Formula & Symmetry & Case & Method & Remark & Result \\
\hline
bare Ag(111) surface & - & ordered monolayer of the phosphonic acid C12H27O3P (R-PO(OH)2 → RPO3* + H2, R = dodecyl), 3.47 molecules per square nanometre, with 1 in the computational cell & r²SCAN+rVV10 on rev-vdW-DF2 geometries & not checked against measurements & grafting energy per molecule from the vapour onto the ungrafted surface (favourable when negative) -1.11 eV; φ (uncoated substrate) 4.51 eV \\
C-doped InSb (F-43m, 4.5×10²⁰ cm⁻³, 3.12% of Sb sites substituted) & - & periodic doping, neutral charge state, lattice vectors held at pristine r2SCAN+rVV10 values, SOC off & TASK on r²SCAN geometries & the same calculation in HSE06 missed its lab check & computed E$_g$(doped) − E$_g$(undoped), taken between host-like band edges -0.250 eV \\
amorphous 1:1:4 indium-gallium-zinc oxide & - & O atom (bonded to 4 Zn; 2.80 Å from the defect) at an O vacancy holding one H (charge -1; as H on metal; the missing O was bonded to 1 In and 2 Zn; nearest metals Zn at 1.6 Å, Zn at 1.8 Å, In at 1.8 Å, In at 2.8 Å and Zn at 2.8 Å) & r2SCAN & not checked against measurements; a learned potential made the glass; metals trap two of the electrons, and in HSE06 such forms are almost never as stable as charge +1; without the cell's charged background, about 0.2 eV higher per unit of positive charge; with the core hole its sign may differ & O 1s XPS binding energy shift (initial-state approximation) referenced to the mean of all O sites in the defect-free film -0.23 eV; ΔE$_B$(O 1s, initial state) with respect to the same site in the defect-free cell -0.10 eV \\
α-cristobalite SiO$_2$(101) with 4.9 Si-H per nm² & - & etch step (*O)3SiH + HF(g) + H2O(g) → (*O)2SiHF + *OH + H2O(g) (HF breaking the Si-O back bond, with H2O as the proton's relay), computational cell spanning 1.63 nm² in the surface plane & rev-vdW-DF2//r²SCAN+rVV10 & not checked against measurements & pre-reaction coadsorption energy of the two molecules (negative values indicate binding) -0.76 eV; reaction energy ΔE$_r$ (free reactants → free products) 0.15 eV; ΔE$_r$ for the most favorable site identified (isolated reactants → isolated products) -0.34 eV; energy change on forming the adsorbed products from the separated reactants -0.34 eV \\
the gas-phase dissociative ionization e⁻ + TeH(NHtBu) → Te(NHtBu)⁺ + H + 2 e⁻ & - & - & CCSD(T)//ωB97X-D3(BJ) & not checked against measurements; a ground state's spin is unsure & thermochemical onset at 0 K 9.97 eV \\
a free-standing (11-20) film of 10 cation layers cut from wurtzite (P63mc) ZnO & - & with 1 × (O replaced by 2 Cl) on each face per 29 Å² cell & r²SCAN+rVV10 & not checked against measurements & layer-averaged cation Bader charge (cation layer 1 from the surface, mean of top and bottom) 1.23 e; layer-averaged cation Bader charge (cation layer 2 from the surface, mean of top and bottom) 1.25 e; layer-averaged cation Bader charge (cation layer 3 from the surface, mean of top and bottom) 1.27 e; layer-averaged cation Bader charge (cation layer 4 from the surface, mean of top and bottom) 1.27 e; layer-averaged cation Bader charge (cation layer 5 from the surface, mean of top and bottom) 1.27 e \\
sapphire (aluminium oxide) & - & Y–Y defect pair ($\mathrm{Y_{Al}}$–$\mathrm{Y_{Al}}$), charge +1, spin 1/2, about C1 symmetry, nucleus: O with 4 Al at 1.86 to 1.99 Å, 2.57 Å from the atom with the most spin & HSE06 & - & oxygen-17 hyperfine interaction tensor eigenvalue closest to zero 2.05 MHz; intermediate-magnitude principal value of the ¹⁷O hyperfine tensor 2.09 MHz; oxygen-17 hyperfine interaction tensor eigenvalue farthest from zero -22.9 MHz; A$_{iso}$^core(¹⁷O) 6.72 MHz \\
outward diffusion of O at the Si-terminated Mo3Si(110) surface & - & the most weakly bound atom of an adsorbed layer of 10.3 O atoms/nm² (7 per cell), with the others left on the surface, from its most stable site up to 2.15 Å deep to that on the surface & RPBE on rescaled rev-vdW-DF2 geometries & not checked against measurements; metastable, as a structure with another adatom moved lies over 1 eV lower; not the effective barrier, as the route passes a lower minimum that would trap the atom & energy of the saddle point relative to the starting site, without zero-point energy 0.01 eV \\
gas-phase reaction Ag(hfac)(PH3) → Ag(hfac) + PH3 & - & hfac: hexafluoroacetylacetonato & ωB97M-V//PBE0-D3(BJ) & not checked against measurements & reaction free energy at 500 K and 1 bar 42 kJ mol⁻¹; reaction free energy at 700 K and 1 bar 12 kJ mol⁻¹ \\
amorphous 3:1:1 indium-gallium-zinc oxide & - & In atom (bonded to 6 O; 2.23 Å from the defect) at an O vacancy (charge +2; the missing O was bonded to 4 In; nearest metals In at 2.2 Å, In at 2.6 Å, In at 2.7 Å, In at 3.1 Å and In at 3.6 Å) & r2SCAN & such values missed their lab check, which had only other elements; a learned potential made the glass & ¹¹⁵In NMR quadrupolar coupling parameter C_Q 183 MHz; quadrupolar asymmetry parameter η$_Q$ 0.32 \\
one oxygen atom on free-standing monolayer hexagonal BN with a 21.8° tilt boundary made of pentagons and heptagons, with B–B bonds & - & the relaxed defect's faces differ, one named the top side & RPBE-D3(0) on r²SCAN+rVV10 geometries & barely checked against measurements & adsorption energy at the most favorable site (isolated-atom reference, positive if exothermic) 6.75 eV; relative energy at the most stable site, ½ O$_2$ reference -3.86 eV; ΔE$_{trap}$ at the deepest site (relative to a pristine-sheet adatom, negative if trapped) -5.14 eV \\
adsorbed OH on Rh(211) bearing 1.7 preadsorbed 1,1,1,5,5,5-hexafluoroacetylacetonate (hfac) groups per nm² & - & 1.78 nm² cell, hfac: hexafluoroacetylacetonate & RPBE//rev-vdW-DF2 & the same calculation in rev-vdW-DF2 missed its lab check on clean surfaces; the layer has a lower arrangement that the search missed; the search may have missed a lower arrangement of the layer & formation energy referenced to gas-phase H$_2$O and H$_2$ -0.20 eV \\
alpha-gallia & R$\bar{3}$c, rhombohedral & Cd substitutional on Ga ($\mathrm{Cd_{Ga}}$), dopant-favourable growth limit, (Δμ_Cd, Δμ_Ga) = (-1.6, -3.53) eV with respect to the elements & r²SCAN with HSE06 band edges & not checked against measurements & E$_{form}$ at the VBM (q = -1) 4.04 eV; formation energy with the Fermi level at midgap 1.72 eV \\
wurtzite aluminum nitride & - & Co substitutional on Al ($\mathrm{Co_{Al}}$), charge 0, spin 2, about Cs symmetry, nucleus: Al with 4 N at 1.89 to 1.90 Å, 3.11 Å from the atom with the most spin, mean of 2 alike & HSE06 & - & net spin within the atom's Voronoi cell 0.011 electrons; s-orbital spin population in the atom's PAW sphere 0.002 electrons; p-projected spin magnetization within the atom's PAW sphere 0.003 electrons; N$_d$↑ − N$_d$↓ in the atom's PAW sphere 0.003 electrons \\
W(NtBu)2(NMe2)2 adsorbed on 4H-SiC(0001), with one H on each top Si atom & - & coverage 0.64 × 10¹⁴ cm⁻², molecular state & r²SCAN+rVV10 & - & net atoms-in-molecules (Bader) charge on the adsorbate -0.02 e; shift in the local vacuum level above the surface upon adsorption -0.10 eV \\
diamond-cubic germanium & Fd$\bar{3}$m, cubic & vacancy–In defect pair ($\mathrm{V_{Ge}}$–$\mathrm{In_{Ge}}$), at the measured lattice, charge -1, atom: Ge with 3 Ge at 2.46 to 2.49 Å and 1 In at 2.83 Å, 2.2 Å from the defect & PBEsol ΔSCF on r²SCAN geometries & such values missed their lab check; the ground state's spin is unsure; one k-point can split like atoms by about 0.3 eV; less sure, as charge may have moved towards the hole & binding-energy shift of the Ge 2p photoemission peak from its position in the defect-free material -0.72 eV \\
monoclinic hafnium dioxide & P2$_1$/c, monoclinic & Cu–N defect pair ($\mathrm{Cu_{i}}$–$\mathrm{N_{O}}$), charge +1, spin 1/2, on the O site with 3 Hf at a mean 2.08 Å, about C1 symmetry, nucleus: N with 1 Cu at 1.90 Å and 3 Hf at 2.09 to 2.14 Å, part of the defect, 1.9 Å from the atom with the most spin & HSE06 & - & smallest-magnitude principal value of the ¹⁴N hyperfine tensor 2.18 MHz; ¹⁴N HFC principal value A$_{ii}$ (second largest in magnitude) 2.29 MHz; principal ¹⁴N hyperfine coupling constant of largest magnitude 23.2 MHz; part of the ¹⁴N hyperfine constant a$_{iso}$ due to core-electron spin polarization -6.57 MHz \\
NH$_2$NH(ads) on Ru(0001) (1.9 CH3C5H4/nm² preadsorbed) & - & 1.59 nm² of surface per periodic cell & rev-vdW-DF2 & - & net QTAIM charge on the adsorbate -0.32 e; ΔΦ (after minus before adsorption) -0.31 eV; highest adsorbate normal-mode frequency (harmonic approximation) 3330 cm⁻¹ \\
clean Al(111) surface & - & Cl atom (bonded to Ta; Cl-Ta 2.37 Å) of intact adsorbed TaCl5, coverage 0.91 × 10¹⁴ cm⁻² & r²SCAN+rVV10 & - & z − z(top heavy atom of the adsorbate-free surface) 4.8 Å \\
single Hf atom on suspended single-layer GaS with one V_S in the top face & - & - & rev-vdW-DF2 on r²SCAN+rVV10 geometries & the same calculation in r2SCAN+rVV10 missed its lab check; a lower state that displaces an atom of the sheet isn't counted & adsorption energy at the most stable site, relative to the isolated atom (positive = bound) 5.10 eV; ΔE$_{min}$ (ref. adatom on pristine sheet) -3.91 eV \\
ZrC (zirconium monocarbide) & Fm$\bar{3}$m, cubic & Ag substitutional on Zr ($\mathrm{Ag_{Zr}}$) & PBEsol on r²SCAN geometries & not checked against measurements & solution energy of Ag relative to bulk Ag and bulk Zr 7.30 eV \\
wurtzite GaN with 16.7% Li and 16.7% Ta on the cation sublattice & - & unstressed, one Ga$_{32}$Li$_8$Ta$_8$N$_{48}$ SQS, uniform polarity inversion across the flat-layer hexagonal state & r²SCAN+rVV10 & - & transition-state volume per cation 22.69 Å3; transition-state c/a ratio 1.354; computed E$_{gap}$ (at the transition state) 0.35 eV \\
gaseous SbPhCl2 & - & name: dichloro(phenyl)antimony & binary-encounter-Bethe (BEB) theory on Hartree-Fock orbitals with an ωB97M-V threshold & this method missed its lab check & maximum total electron-impact ionization cross section 22.2 Å² \\
reaction in which HBr cleaves the Ti–N bond of Ti(OH)$_3$-NHTi(OH)$_3$, a model fragment of an oxidised titanium nitride surface, in an aqueous medium & - & 3 extra explicit H2O, [preassociated etchant] = 1 M, via initial coordination of the entering group to the metal & PBE0-D3(BJ)/SMD//B3LYP-D4 & this method missed its lab check; the change with temperature is unreliable; rough, as its top isn't a saddle; the metal has fewer neighbors than in many solids, so may react far more easily than its film; the metal may hold too few waters; ωB97M-V's barriers on metals are below measured ones; forms with a further bridge, which can be much lower, were left out & decadic logarithm of the Eyring–Polanyi rate per bond in s⁻¹ at 80 °C with the pre-formed etchant complex at 1 mol dm⁻³ 9.0 \\
zero-bias MIM junction of FE Hf$_{0.5}$Zr$_{0.5}$O$_2$(001) (Pca2_1) with Mo(110) on both sides & - & 8 cation planes thick, ordered alloy, bcc Mo strained to fit the film, abrupt single-domain model, polarization counted from cubic fluorite, with Sr in place of all the outermost cations and 1 O removed for each outermost cation at its top interface, polarized toward the top interface, planes counted from the interface that the polarization points away from & r²SCAN+rVV10 & not checked against measurements; the film became distorted at an interface & Bader charge averaged over the cations in cation plane 7 2.61 e; Bader charge averaged over the cations in cation plane 8 1.52 e \\
CdMg$_3$Te$_4$ & P$\bar{4}$3m, cubic & Y substitutional on Mg ($\mathrm{Y_{Mg}}$), atomically ordered alloy & r²SCAN+rVV10 & - & d$_{min}$(Y–Te), q = +1 2.95 Å; magnitude of the Y displacement from its lattice site for defect charge +1 0.02 Å; d$_{min}$(Y–Te), q = -1 2.98 Å; magnitude of the Y displacement from its lattice site for defect charge -1 0.35 Å \\
AlAs & F-43m & recoiling Al atom, bonded to 4 As, 144-atom cell at 0 K, kicked about 3° off [111], 3° from pointing at a bonded neighbour, on a line that passes 0.1 Å from the As atom 2.5 Å ahead, one trajectory after a recoil of 24.8 eV & r²SCAN molecular dynamics & - & number of surviving Al vacancies 1; number of surviving As vacancies 1; total number of atoms left in interstitial, off-lattice or antisite positions 3; like-atom replacement count 0.00; distance between the initial and final positions of the primary knock-on atom (PKA) 4.8 Å \\
Si0.5Ge0.5(100)-(2×1), with one H on each dimer atom & - & etch step F2(g) → 2 F (together on its neighbour Si), with the surface's Si-Si and Si-Ge parted, and Si-Ge formed (the first reaction of F2 near the Si-Si back bond of (*Ge)(*GeH)(*Si)SiH), near the site: one Si that starts bonded to Si at 2.36, Si at 2.36, Si at 2.39 and Ge at 2.41 Å, 1.22 nm² cell & HSE06-D3(BJ)//r²SCAN+rVV10 & its k-points omit Γ, so the gap may be too wide; one random arrangement of the alloy & computed band gap of the thin slab before the reaction step, including surface states 2.07 eV; highest occupied orbital energy of the initial slab on the absolute vacuum scale -5.27 eV; E$_{LUMO}$ (slab, before reaction, vs. vacuum) -3.20 eV; computed band gap of the thin slab with adsorbed products, including surface states 2.01 eV \\
In-Zn-O in the amorphous phase (In:Zn at. ratio 1:3) & - & O atom (bonded to 1 In and 3 Zn at 1.96 to 2.37 Å), quenched structure 6, no defects & LAK on r²SCAN geometries & such values missed their lab check; a learned potential made the glass & ¹⁷O quadrupole coupling constant (C_Q) -1.85 MHz \\
amorphous Ga-Zn oxide (Ga:Zn = 1:2) & - & O atom (bonded to 2 Ga and 2 Zn; 2.84 Å from the defect) at an O vacancy holding two H (charge 0; as two H on metals; the missing O was bonded to 2 Ga and 1 Zn; nearest metals Zn at 1.7 Å, Ga at 2.3 Å, Ga at 2.3 Å, Zn at 3.4 Å and Ga at 3.4 Å) & LAK on r²SCAN geometries & such values missed their lab check; a learned potential made the glass & ¹⁷O quadrupole coupling constant (C_Q) 2.30 MHz \\
the reaction IrCl(CO)3* + Si* → Ir(CO)3* + SiCl* on Ir(111) precovered with 7.8 Si per nm² & - & 1.03 nm² cell & optB88-vdW//rev-vdW-DF2 & the same calculation in rev-vdW-DF2 missed its lab check on clean surfaces' barriers; the barrier may be far too high, as the path may not begin at the reactant's lowest pose; only an estimate, as no saddle converged & ΔΔE_TS (covered − clean, each vs. gas phase) 2.32 eV \\
wurtzite gallium(III) nitride & - & N–Sc defect pair ($\mathrm{N_{i}}$–$\mathrm{Sc_{Ga}}$), charge 0, C1 but nearly Cs symmetry, local vibrational mode: the highest of 3, mainly a stretch of N-N & HSE06 at r²SCAN's lattice & - & mode frequency (harmonic) 1345 cm⁻¹ \\